DFT results

r²SCAN run on regular In–O bond near the amorphous Al₂O₃/bixbyite In₂O₃(001) heterojunction, 0.6 Å into the bixbyite In2O3 from interface 2, total charge 0, reaction: In-O + H2 → In-H + H-O (remark: one path at one site in one model; the end is hardly a minimum; not checked against measurements) finished: energy of the transition state relative to the final state = 0.02 eV, reaction energy ΔEr (EFS − EIS) = 1.34 eV
HSE run on dangling bond on a Ga atom back-bonded to two As and one O, near the interface between Al₂O₃ and In₀.₅Ga₀.₅As(001) terminated by cations, 0.5 Å into the In0.5Ga0.5As from interface 2, the lower cation-terminated (001) face of In0.5Ga0.5As against Al2O3, total charge 0, reaction: Ga• + H2O → Ga-OH + H (remark: one path at one site in one model; the released atom ends up bonded, not free; the products have a lower arrangement; not checked against measurements) finished: energy of the transition state relative to the final state = 0.31 eV
LC-ωPBE run on a Si dangling bond (backed by two O and one Si) near the interface of SiO2 on Si(111), 1.4 Å into the amorphous SiO2 from interface 1, total charge 0, reaction: Si• + NH3 → Si-NH2 + H (remark: one path at one site in one model; the released atom ends up bonded, not free; an end point may not be fully relaxed; more than one step, with one saddle converged; the path dips below its end; not checked against measurements) finished: energy of the transition state relative to the final state = 1.07 eV
HSE06-D3(BJ)//r2SCAN+rVV10 with a ωB97M-V cluster correction run on H/Ge(100)-(2×1) with H-Ge-Ge-H dimers, etch step (*Ge)GeF3 + HCl(g) → *GeH + GeClF3(g) (HCl breaking the last Ge-Ge back bond; once the site has reacted with 2 HF), 1.28 nm² supercell (remark: r2SCAN+rVV10 missed its lab check on barriers; may include the relief of strain in an etched pit; other bonds change too) finished: reverse activation energy from an intermediate = 0.84 eV
r²SCAN run on a regular O atom near the interface of amorphous Al2O3 on amorphous InGaZnO4, 0.7 Å into the amorphous InGaZnO4 from interface 2, total charge +1, reaction: O-H → H on another O, sought towards the channel's middle (remark: one path at one site in one model; the products have a lower arrangement; not checked against measurements) finished: energy of the transition state relative to the final state = 0.10 eV, reaction energy ΔEr (EFS − EIS) = 0.15 eV
r²SCAN run on an O vacancy near the interface of amorphous HfO2 on amorphous SiO2, 0.8 Å into the amorphous SiO2 from interface 1, total charge +2, reaction: H in the O vacancy + H on a nearby anion → the vacancy + H2 (remark: one path at one site in one model; an end point may not be fully relaxed; may include a change elsewhere in the stack; more than one step, with one saddle converged; the products have a lower arrangement; not checked against measurements) finished: energy of the transition state relative to the final state = 1.10 eV
r²SCAN run on oxygen vacancy near the a-HfO₂/a-In₂O₃ interface, 2.0 Å into the amorphous HfO2 from interface 1, total charge +2, reaction: H in the O vacancy + H on a nearby anion → the vacancy + H2 (remark: one path at one site in one model; the H2 is bound to the site; the end is hardly a minimum; not checked against measurements) finished: energy of the transition state relative to the final state = 0.01 eV, reaction energy ΔEr (EFS − EIS) = 0.87 eV
RPBE//r2SCAN+rVV10 run on Ru(0001) at a terrace loading of 1.0 Cl/nm², etch step *Ru + *Cl → RuCl(g) (the Ru is an adatom, and takes Cl from the terrace), surface unit cell of 1.01 nm² (remark: not checked against measurements; a structure isn't fully relaxed; its electronic state is in doubt) finished: activation energy of the reverse reaction, measured from the adsorbed products = 0.14 eV
ωB97M-V//r2SCAN+rVV10 run on α-cristobalite SiO2(101) with 4.9 single silanols per nm², reaction O-H* + Hf(NEtMe)4 → O-Hf(NEtMe)3* + HNEtMe (first ligand exchange), 1.63 nm² cell (remark: r2SCAN+rVV10 missed its lab check on barriers; a barrierless path may exist; a lower path may exist; other bonds change too) finished: reverse reaction barrier relative to the adsorbed product state = 1.92 eV, energetic span δE, max(Ej − Ei) with state j after state i, desorption included = 0.24 eV
r²SCAN run on a Ge dangling bond (backed by two Ge and one O) near the interface of SiO2 on Ge(001), 0.6 Å into the Ge from interface 1, total charge 0, reaction: Ge• + H2O → Ge-OH + H (remark: one path at one site in one model; the bonds that change differ from those named; the released atom ends up bonded, not free; not checked against measurements) finished: energy of the transition state relative to the final state = 0.26 eV
r²SCAN run on Si_2O≡Si dangling bond near the Si(001)/HfO₂ interface, 0.6 Å into the Si from interface 2, the lower (001) face of Si against HfO2, total charge 0, reaction: Si-H + H′2 → Si-H′ + HH′ (remark: one path at one site in one model; the products have a lower arrangement; the same calculation in HSE06 missed its lab check) finished: energy of the transition state relative to the final state = 1.34 eV
RPBE//r2SCAN+rVV10 run on bare Si(100), with buckled dimers (p(2×2)), etch step (*Si)2(*SiCl)SiCl → (*Si)2SiCl2 + *Si (Cl moving from its neighbour; once the site has reacted with 1 Cl2), 1.18 nm² cell (remark: r2SCAN+rVV10 missed its lab check on barriers; the product is barely a minimum) finished: activation barrier in the reverse direction = -0.01 eV
HISS run on O₂Ge≡Ge• centre near the GeO₂/Ge(001) interface, model 2, 1.1 Å into the amorphous GeO2 from interface 1, total charge 0, reaction: Ge• + HF → Ge-F + H (remark: one path at one site in one model; a route with other bond changes is lower; an end point may not be fully relaxed; more than one step, with one saddle converged; not checked against measurements) finished: energy of the transition state relative to the final state = 0.95 eV
HISS run on C dangling bond on a top-layer C_Si antisite back-bonded to three C atoms near the polar-face SiO₂/4H-SiC interface (model 4), 0.9 Å into the 4H-SiC from interface 1, the Si face, (0001), of 4H-SiC against SiO2, total charge 0, reaction: C-H → bare C + H on a nearby anion (remark: one path at one site in one model; the products have a lower arrangement; the same calculation in HSE06 missed its lab check) finished: energy of the transition state relative to the final state = 0.12 eV, reaction energy ΔEr (EFS − EIS) = 4.22 eV
RPBE run on host Zn-O bond close to the interface of an amorphous Al₂O₃ film on amorphous InGaZn₄O₇, 0.2 Å into the amorphous Al2O3 from interface 1, total charge 0, reaction: among the atoms of Zn-O + HF, a step that breaks Zn-O, O-H, O-Al, Al-O, Al-O, Al-O, Al-O and F-H and forms Ga-O, O-Al, O-Al, O-Al, Al-O, Al-F, Al-O, Al-O, Al-O, Al-F, Al-O and O-H (remark: one path at one site in one model; a more direct path may be much lower; an end point may not be fully relaxed; more than one step, with one saddle converged; the products have a lower arrangement; not checked against measurements) finished: energy of the transition state relative to the final state = 0.71 eV
RPBE run on threefold-coordinated Si atom bonded to two Ge and one O close to the interface between a HfO₂/SiO₂ bilayer and Si₀.₇₅Ge₀.₂₅(001) epitaxially strained to Si, 0.4 Å into the Si0.75Ge0.25 from interface 4, the lower (001) face of Si0.75Ge0.25 against SiO2, total charge 0, reaction: Si-H + NH3 → Si-NH2 + H2 (remark: one path at one site in one model; the products have a lower arrangement; not checked against measurements) finished: energy of the transition state relative to the final state = 1.25 eV, reaction energy ΔEr (EFS − EIS) = 1.30 eV
r²SCAN run on regular O atom near the interface of amorphous Al2O3 on β-Ga2O3(-201), 5.0 Å into the amorphous Al2O3 from interface 1, total charge +1, reaction: O-H → H on another O, sought towards the channel's middle (remark: one path at one site in one model; the products have a lower arrangement; not checked against measurements) finished: energy of the transition state relative to the final state = 0.60 eV, reaction energy ΔEr (EFS − EIS) = 0.42 eV
HISS run on a Si dangling bond (backed by two N and one O) near the interface of Si4O5N2 on Si(001), 4.1 Å into the amorphous Si4O5N2 from interface 1, total charge 0, reaction: Si-Cl + H2O → Si-OH + HCl (remark: one path at one site in one model; an end point may not be fully relaxed; not checked against measurements) finished: energy of the transition state relative to the final state = 0.84 eV
HISS run on an N vacancy near the interface of Al2O3 on Al0.25Ga0.75N(0001), 1.5 Å into the Al0.25Ga0.75N from interface 1, the Ga face, (0001), of Al0.25Ga0.75N against Al2O3, total charge +1, reaction: the N vacancy + H2 → 2 H on its cations (remark: one path at one site in one model; the H2 is bound to the site; not checked against measurements) finished: energy of the transition state relative to the final state = 1.95 eV
r²SCAN run on missing O atom near the interface of amorphous SiO₂ with amorphous InGaZnO₄, atomistic model 2, 0.4 Å into the amorphous SiO2 from interface 1, total charge +1, reaction: H in the O vacancy → the vacancy + H on a nearby anion (remark: one path at one site in one model; may include a change elsewhere in the stack; the products have a lower arrangement; not checked against measurements) finished: energy of the transition state relative to the final state = 0.91 eV, reaction energy ΔEr (EFS − EIS) = 2.28 eV
r2SCAN+rVV10 run on bare monoclinic ZrO2(-111), etch step PF3(g) → F (on 1 Zr) + PF2 (on 1 O and 2 Zr) (PF3 breaking its P-F bond), 1.33 nm² cell (remark: not checked against measurements; the path starts from an adduct; the saddle covers only a later part of the step; the saddle covers only part of the step) finished: backward activation energy Ea,b = 0.08 eV
r2SCAN+rVV10 run on Nb(110) with 3.3 F per nm² on its terrace, etch step *NbOF + *F → NbOF2(g) (the Nb is an adatom, and takes F from the terrace), 1.23 nm² cell (remark: not checked against measurements; a higher saddle may lie on the way; its electronic state is in doubt; the product is barely a minimum) finished: activation energy of the reverse reaction, measured from the adsorbed products = 0.02 eV
RPBE//r2SCAN+rVV10 run on β-Si3N4(0001) with 6.0 NH2 and 6.0 NH per nm², etch step (*N)2(*NH)Si(NH2) + HI(g) → (*N)2(*NH)SiI + NH3(g) (HI replacing NH2), 1.50 nm² cell (remark: r2SCAN+rVV10 missed its lab check on barriers; a higher saddle may lie on the way; the saddle covers only a later part of the step; the saddle covers only part of the step; the saddle may be that of another motion) finished: activation energy of the reverse reaction, measured from the adsorbed products = 1.34 eV
LC-ωPBE run on dangling bond on an N atom bonded to two Si, near Si₃N₄/polar-GaN interfaces, 5.5 Å into the amorphous Si3N4 from interface 1, the Ga face, (0001), of GaN against Si3N4, total charge 0, reaction: N• + H2 → N-H + H (remark: one path at one site in one model; an end point may not be fully relaxed; more than one step, with one saddle converged; the path dips below its end; not checked against measurements) finished: energy of the transition state relative to the final state = 1.25 eV
HISS run on dangling bond on a Ga atom back-bonded to two As and one O, near the interface between Al₂O₃ and GaAs(001) terminated by Ga, 0.8 Å into the GaAs from interface 1, the upper cation-terminated (001) face of GaAs against Al2O3, total charge +1, reaction: Ga-H → bare Ga + H in a nearby bond (remark: one path at one site in one model; the bonds that change differ from those named; the products have a lower arrangement; not checked against measurements) finished: energy of the transition state relative to the final state = 0.22 eV
HISS run on oxygen vacancy near the a-HfO₂/a-InGa₃Zn₂O₈ interface, 1.0 Å into the amorphous HfO2 from interface 1, total charge +1, reaction: H in the O vacancy → the vacancy + H on a nearby anion (remark: one path at one site in one model; the products have a lower arrangement; not checked against measurements) finished: energy of the transition state relative to the final state = 0.75 eV, reaction energy ΔEr (EFS − EIS) = 1.94 eV
HSE run on oxygen vacancy near the a-Al₂O₃/a-In₃GaZn₂O₈ interface, 2.1 Å into the amorphous Al2O3 from interface 2, total charge +2, reaction: H in the O vacancy + H on a nearby anion → the vacancy + H2 (remark: one path at one site in one model; not checked against measurements) finished: energy of the transition state relative to the final state = 0.72 eV
r2SCAN+rVV10 run on Si₀.₅Ge₀.₅(001)-(2×1) at the Si in-plane lattice parameter (ε = −2.0%), otherwise clean, reaction GeH2* → GeH* + H* (decomposition of an adsorbed fragment; the group's H moves to a surface Ge atom that is bonded to its site) bridging neighbouring atoms of two dimers in one row (Si and Si), surface cell area 2.36 nm² (remark: this method missed its lab check on barriers; a state with two lone dangling bonds may have a lower, spin-polarized form; one random arrangement of the alloy; other bonds change too) finished: ΔE‡_rev = 1.09 eV
HISS run on Si dangling bond back-bonded to three O atoms near the interface of SiO₂ on Si₀.₇₅Ge₀.₂₅(001) strained to Si, 3.6 Å into the amorphous SiO2 from interface 2, total charge 0, reaction: Si-H + H2O → Si-OH + H2 (remark: one path at one site in one model; an end point may not be fully relaxed; the products have a lower arrangement; not checked against measurements) finished: energy of the transition state relative to the final state = 2.12 eV
HISS run on O vacancy near the a-HfO₂/monolayer-WS₂ interface, 3.2 Å into the amorphous HfO2 from interface 1, total charge +1, reaction: H in the O vacancy → the vacancy + H on a nearby anion (remark: one path at one site in one model; the products have a lower arrangement; not checked against measurements) finished: energy of the transition state relative to the final state = 0.57 eV, reaction energy ΔEr (EFS − EIS) = 2.07 eV
HISS run on a regular O atom near the interface of amorphous Al2O3 on amorphous InGa3Zn2O8, 5.2 Å into the amorphous Al2O3 from interface 1, total charge +1, reaction: O-H → H on another O, sought towards the channel's middle (remark: one path at one site in one model; not checked against measurements) finished: energy of the transition state relative to the final state = 1.13 eV
HSE06-D3(BJ)//r2SCAN+rVV10 run on bare surface of amorphous InGaZnO₄, reaction H2 → H* + H* (dissociative adsorption), 1.16 nm² surface cell (remark: r2SCAN+rVV10 missed its lab check on barriers; a product with both H on O may be much lower; one patch of a glass that a learned potential made) finished: barrier ΔE‡ to the back reaction = 0.63 eV